- homogeneous gas-phase protolytic reaction between RuCl4 and N2H4 producing Ru(NH2NH)Cl3 and HCl: ωB97X-D3(BJ) length of the hydrogen–nitrogen bond that reacts in the second reactant 1.02 angstrom, Mayer bond order of the reacting H-N bond in the second reactant 0.99